DFT results

r²SCAN+rVV10 gives a (001)-oriented KCuZnTe2 surface [#119] an E_surf of 0.34 J/m^2.
r²SCAN+rVV10 predicts that CdIn4Sb4Te [P1] has a magnetization M of 0.00 Bohr magnetons per atom.